DFT (r2SCAN) run on Hf12In3Ga (P4/mmm) finished: lattice constant a = 4.384 Å, unit cell dimension c = 17.52 Å
DFT (r2SCAN) run on Ga4SnSb2Te (I-42m) finished: lattice constant a = 6.170 Å, unit cell dimension c = 12.35 Å